An In atom (bonded to 5 O; 2.88 Å from the defect) at an O vacancy holding one H (charge -1; as H on metal; the missing O was bonded to 1 In, 1 Ga and 1 Zn; nearest metals Ga at 1.4 Å, In at 1.8 Å, Zn at 2.2 Å, In at 3.2 Å and Zn at 3.3 Å) in a-InGaZnO (In:Ga:Zn = 4:2:3) was studied in r2SCAN (remark: such values missed their lab check, which had only other elements; a learned potential made the glass; it may ionize in a larger cell; metals trap two of the electrons, and in HSE06 such forms are almost never as stable as charge +1), where its QCC C_Q for In-115 equals -113 MHz and its electric-field-gradient (EFG) asymmetry η equals 0.78. The reaction O-[C4H12NSi]* + Ru(dmpd)2 → O-Ru(dmpd)* + [C4H12NSi]dmpd (Ru(dmpd)2 = bis(2,4-dimethylpentadienyl)ruthenium) at a full inhibitor layer of bis(dimethylamino)dimethylsilane (bound by SiMe2(NMe2)2 + H* → SiC4H12N* + C2H7N; 2.1 per nm²) on amorphous SiO2 with 4.1 OH per nm² (1.45 nm² cell) was studied in r2SCAN+rVV10 (remark: not checked against measurements; one patch of a glass that a learned potential made; the slab has a lower form), where its reaction energy with the products still adsorbed, referenced to the separated reactants equals 1.89 eV and its ΔE_rxn (separated reactants → separated products) equals 2.50 eV. Within r2SCAN+rVV10, AlN(10-10), with one F on each top Al and one H on each top N, after replacing 6.5 N per nm² by 3 F each (0.93 nm² cell) (remark: a rebuilt layer, which a real surface needn't reach) is found to have a mean Bader charge per added fluorine atom bonded to 2 Al of -0.91 e and a d_F-Al (avg.), added F bound to 2 Al of 1.830 Å. adsorbed cyclo-CH₂CH₂CH₂CH₂CH₂CH₂CHCH on the (111) surface of iridium was studied in optB88-vdW//rev-vdW-DF2 (remark: the same calculation in rev-vdW-DF2 missed its lab check on binding energies), where its free energy of adsorption with harmonic vibrational contributions at 200 °C and 10 Pa equals -0.30 eV, its free energy of adsorption with harmonic vibrational contributions at 300 °C and 10 Pa equals -0.02 eV and its free energy of adsorption with harmonic vibrational contributions at 400 °C and 10 Pa equals 0.26 eV. the aqueous cleavage of the Al-O bond of Al(OH)2(H2O)-OSi(OH)3 (a cluster model of a silicate of Al) by HO2⁻ (keeping its O-O bond) (3 further explicit waters, etchant at 1 mol/L, a path on which the metal first binds the new group) was studied in LC-ωPBE-D3(BJ)/SMD//B3LYP-D4 (remark: this method missed its lab check; includes the metal's uptake of water; the metal may hold too few waters; forms with a further bridge, which can be much lower, were left out), where its Gibbs free energy of the reactant complex relative to the separated reactants at 25 °C equals -65.5 kJ/mol, its Gibbs energy change at 25 °C on going from the separated reactants to transition state 1 (Al-O formation accompanied by 2 H transfers) equals -7.0 kJ/mol, its ΔG of the first intermediate (bond unbroken, new non-aqua ligand on the metal) vs. separated reactants at 25 °C equals -56.2 kJ/mol, its Gibbs free energy of TS2 (2 H transfers) relative to the separated reactants at 25 °C equals 1.8 kJ/mol, its ΔG(separated reactants → Int2) at 25 °C, with the bond still intact and a new ligand other than water on the metal equals -14.4 kJ/mol and its ΔG(TS3, Al–O cleavage) vs. separated reactants at 25 °C equals -8.9 kJ/mol. Within ωB97X-D3(BJ), gaseous TaCl2(NMe2) (name: dichloro(dimethylamido)tantalum) (remark: a ground state's spin is unsure) is found to have a zero point energy (ZPE) of 2.307 eV. the gas-phase oxygen transfer Ru(C2H5)Cp(CO) + N2O → RuO(C2H5)Cp(CO) + N2 was studied in r2SCAN-D4//ωB97X-D3(BJ) (remark: the same calculation in ωB97M-V missed its lab check on transition metals' reaction enthalpies), where its enthalpy of reaction at 298 K equals -94.2 kJ/mol. The band of the umbrella of SiH3 bonded to Si (one mode per cell) at the reacting site after the step SiH4(g) → SiH3* + H* (at two neighbouring top atoms (bare Si and bare Si)) on H/Si(111) (H-capped everywhere but the reacting site) (1.2 nm² cell) was studied in PBEsol (remark: not checked against measurements; the product may have lower forms; rough, from few k-points), where its I_IR per cell (in-plane, x + y) equals 0.0 km/mol. The reaction Hf(MeCp)2Me(OMe) → C14H19HfO* + H* (by C-H scission; Hf(MeCp)2Me(OMe) = methoxo(methyl)bis(methylcyclopentadienyl)hafnium) at a full inhibitor layer of (dimethylamino)trimethylsilane (bound by SiMe3(NMe2) → SiC5H14N* + ½ H2; 1.9 per nm²), less one molecule per cell, on pristine Ru(0001) (1.57 nm² cell, gas at 10 Pa) was studied in transition-state theory on r2SCAN+rVV10 (remark: not checked against measurements; an unconfirmed saddle; other bonds change too; the inhibitors move aside, over an unknown barrier; with estimated vibrations), where its log10(k_rev/s⁻¹) at 250 °C equals 2.8 and its log10 of the reactive sticking probability at 250 °C equals 0.0. Within rev-vdW-DF2, the elementary step SiH₃SiHSiH₃* + * → SiH₃SiH* + SiH₃* on tetragonal WSi₂(112) with Si termination (remark: not checked against measurements) is found to have an energy change of the surface reaction, each species adsorbed on its own of -0.53 eV. Within DD-PBE0 on HSE06 geometries, an In vacancy defect (VIn) in cubic In₂O₃ (charge +1, spin 1, on the In site with 6 O at a mean 2.19 Å, about C1 symmetry, nucleus: In with 6 O at 2.12 to 2.47 Å, 4.17 Å from the atom with the most spin, mean of 2 alike) (remark: a lower, rearranged state exists; the state is in doubt; the isotropic part lacks core polarization) is found to have an isotropic part of the ¹¹⁵In hyperfine interaction of -15.6 MHz and an axial component of the ¹¹⁵In hyperfine tensor, (A∥ − a_iso)/2 of 0.34 MHz. Cu on a lattice site (CuGe) in Ge (net spin 2 μB at charge -1 and 1 μB at charge -2) was studied in r2SCAN + one-dimensional multiphonon theory with HSE06 coupling (remark: the spin is unsure; depends on the cell's size; the carrier changes its orbital on the way; from an extrapolated curve; other routes probably dominate; such values missed their lab check badly, and real capture can be far faster), where its direct multiphonon electron capture cross-section at 300 K, charge state -1 equals 1.4e-18 cm². the gas-phase dissociative electron attachment e⁻ + As(OMe) → As + OCH3⁻ was studied in B2GP-PLYP-D3(BJ)//ωB97X-D3(BJ) (remark: not checked against measurements), where its thermochemical threshold at 0 K equals 1.23 eV. Within PBEsol on r2SCAN geometries, cadmium interstitial in hydrogenated silicon nitride glass (SiN:H), 20 at.% hydrogen (charge +1, Fermi level at mid-gap, mean over cells' lowest sites) (remark: not checked against measurements; the glass is a bond-switching model; the guest binds to a flaw of the glass in some cells) is found to have a solution energy with respect to elemental bulk Cd of 2.06 eV and a solution energy (atomic Cd reference) of 0.87 eV. HCl on hydroxylated anatase TiO₂(001) with 4.7 terminal OH per nm² (coverage 0.78 per nm², intact) was studied in r2SCAN+rVV10 (remark: the real surface's reconstruction is left out), where its total Bader charge summed over the adsorbate atoms, net of nuclear charge equals -0.03 e and its adsorption-induced change in vacuum level, ΔE_vac equals 0.47 eV. The reaction Ru(EtCp)2 → C14H17Ru* + H* (by C-H scission; Ru(EtCp)2 = bis(ethylcyclopentadienyl)ruthenium) at a full inhibitor layer of aniline (bound by aniline → C6H6N* + ½ H2; 5.4 per nm²), less one molecule per cell, on pristine Cu(111) (1.48 nm² cell) was studied in r2SCAN+rVV10 (remark: not checked against measurements), where its transition-state energy relative to the separated reactants equals 1.58 eV, its activation barrier from the adsorbed state equals 2.25 eV, its ΔE‡ shift of the TS level by the inhibitor (inhibited − uninhibited, best site on each) equals 1.62 eV and its reaction energy with the products still adsorbed, referenced to the separated reactants equals 1.15 eV. the reaction Rh(C2H4)(Cp)* → Rh(C2H4)* + (Cp)* on Al/Rh-terminated RhAl(110) was studied in r2SCAN+rVV10//rev-vdW-DF2 (remark: this method puts whole depositions too far uphill), where its energy change of the surface reaction, each species adsorbed on its own equals 0.11 eV. NH₂⁺ formation by elimination of neutral MoF₃ from gas-phase MoF₃(NH₂)⁺ was studied in ωB97M-V//ωB97X-D3(BJ) (remark: not checked against measurements), where its dissociation energy D_0 equals 5.75 eV. The reaction O-Hf(NMe2)3* + H2O → O-Hf(NMe2)2(OH)* + HNMe2 (co-reactant's ligand exchange; following O-H* + Hf(NMe2)4 → O-Hf(NMe2)3* + HNMe2; the grafted Hf is bonded to two O of the surface) on hydroxylated monoclinic ZrO2(-111), with 4.5 bridging OH per nm² (1.33 nm² cell) was studied in r2SCAN+rVV10 (remark: this method missed its lab check on barriers; the barrier may be largely the molecule's release from another site), where its activation energy from the adsorbed state equals 1.29 eV, its transition-state energy relative to the separated reactants equals 0.03 eV and its reverse activation energy from the adsorbed products equals 1.01 eV. Within r2SCAN+rVV10, wurtzite Al0.75Sc0.25N with Zr on 12.5% of the cation sites and compensating vacancies on 4.17% of the cation sites (stress-free, one quasi-random Al28Sc12Zr6N48 cell, uniform polarization reversal through the layered hexagonal structure) is found to have a volume per cation at the transition state of 22.70 Å³, an axial ratio c/a of the saddle-point configuration of 1.288 and a calculated E_g (at the transition state) of 2.15 eV. Within PBE0-D3(BJ), gaseous Mo(SiH3)F5 is found to have a molecular dipole of 2.41 D, a HOMO level of -8.53 eV, a calculated HOMO-LUMO energy gap of 4.06 eV, an E_ZPE of 97.5 kJ/mol, a standard entropy S° at 298 K of 407 J/(mol K) and a harmonic wavenumber of the strongest infrared band of 723 1/cm. Within scalar-relativistic r2SCAN, the copper–lead neutral-atom pair in isolation (lowest electronic state found, relative to the separate atoms) (remark: not checked against measurements) is found to have a V(r = 0.8 Å) of 508.5 eV and a V(r = 0.9 Å) of 314.5 eV. Within HSE06 on r2SCAN geometries, an O atom (bonded to 1 In, 1 Ga and 2 Zn; 3.00 Å from the defect) at interstitial H (charge +1; as a hydroxyl; nearest metals Zn at 2.3 Å, Zn at 2.3 Å, Zn at 2.6 Å, Zn at 2.6 Å and In at 2.8 Å) in amorphous InGaZnO4 (remark: such values missed their lab check; a learned potential made the glass) is found to have a ¹⁷O quadrupole coupling C_Q (eQV_zz/h) of -3.80 MHz. the gas-phase dissociative ionization e⁻ + SeCl(OMe) → Se(OMe)⁺ + Cl + 2 e⁻ was studied in PBE0-D3(BJ)//ωB97X-D3(BJ) (remark: not checked against measurements), where its thermochemical threshold at 0 K equals 11.38 eV. gaseous AlCl2(Me-amd)⁻ (doublet, anion of: dichloro(N,N'-dimethylacetamidinato)aluminium) was studied in ωB97X-D3(BJ) (remark: the ion is at best metastable), where its Hirshfeld partial charge on aluminum equals 0.44 e, its Hirshfeld charge q(Cl) per atom equals -0.34 e, its Hirshfeld charge on the N,N'-dimethylacetamidinato ligand equals -0.76 e, its Hirshfeld spin density on Al equals 0.05, its Hirshfeld spin population ρ_spin of each Cl equals 0.00 and its Hirshfeld spin population on the N,N'-dimethylacetamidinato ligand equals 0.94. Within r2SCAN + Boltzmann transport with a constant mean free path, Pt₂LaB in P6₂22 (r2SCAN structure) (remark: this method missed its lab check; a component's sign depends on the scattering that is assumed) is found to have an ordinary R_H (B ∥ a, B → 0, 295 K) of 0.858 ×10⁻¹⁰ m³/C, a low-field ordinary Hall coefficient R_H at 295 K for B ∥ c of -20.3 ×10⁻¹⁰ m³/C and a 295 K ordinary Hall coeff. (low field, avg. over directions, − for electrons, + for holes) of -6.19 ×10⁻¹⁰ m³/C. Within rev-vdW-DF2//r2SCAN+rVV10, HfCl4 adsorbed on a full inhibitor layer of trimethoxy(propyl)silane (bound by Si(nPr)(OMe)3 → SiC6H15O3* + ½ H2; 1.8 per nm²) on pristine Pt(111) (1.67 nm² cell) (remark: not checked against measurements) is found to have a molecular E_ads, negative for exothermic adsorption of -1.13 eV. Within HSE06, a Si monovacancy near the interface between SiO₂ and Si(110) (6.7 Å into the Si from interface 1, at a site bonded to 4 Si) (remark: one site in one model; a nearby site is lower; a lower state of another sort isn't counted; this method missed its lab check; includes rebonding) is found to have an ε_vert(-1→-2) − E_V(Si) of 1.38 eV, an E_relax after vertical transition (-1 → -2) of 0.46 eV, an ε_vert(-2→-1) − E_V(Si) of 0.76 eV, an E_relax after vertical transition (-2 → -1) of 0.16 eV and a ΔQ between the relaxed geometries of charge states -1 and -2 of 7.4 amu^½ Å. the carbon–silver neutral-atom pair in isolation (lowest electronic state found) was studied in scalar-relativistic r2SCAN, where its HOMO energy at 1.6 Å equals -5.20 eV and its HOMO energy at 1.8 Å equals -5.15 eV. the aqueous oxidation of the Ge-Ge bond of GeH(GeH3)F-GeH3 (a cluster model of germanium) by HO2⁻ (3 further explicit waters, etchant at 1 mol/L, multistep oxidation) was studied in r2SCAN-D4/SMD//B3LYP-D4 (remark: this method missed its lab check; ωB97M-V's barriers for Ge and SiGe are far above those from measured etch rates), where its ΔG‡ at 25 °C (maximum rise in G from the reactants or any prior minimum) equals 38.9 kJ/mol and its log10 k (Eyring, per bond, k in s⁻¹, 25 °C, 1 M etchant) equals 6.0. V2AlC MAX phase in P63/mmc ((0001) top surface, current along [11-20], single crystal with fully diffuse surfaces) was studied in r2SCAN + a Boltzmann size-effect model (remark: not checked against measurements; its bulk resistivity comes from a calculation that missed its lab check), where its resistivity of a 5 nm wide square wire at 295 K equals 26.9 μΩ-cm, its resistivity of a 10 nm wide square wire at 295 K equals 20.4 μΩ-cm and its resistivity of a 20 nm wide square wire at 295 K equals 17.0 μΩ-cm. the aqueous oxidation of the Si-Si bond of Si(OH)F-Si on an edge of a ten-atom cage cut from silicon and capped with H, as on a (100) face (a cluster model of silicon) by peracetic acid (3 further explicit waters, etchant at 1 mol/L, multistep oxidation) was studied in ωB97M-V/C-PCM//B3LYP-D4 (remark: this method missed its lab check), where its ΔG‡ at 25 °C (maximum rise in G from the reactants or any prior minimum) equals 88.3 kJ/mol and its log10 k (Eyring, per bond, k in s⁻¹, 25 °C, 1 M etchant) equals -2.7.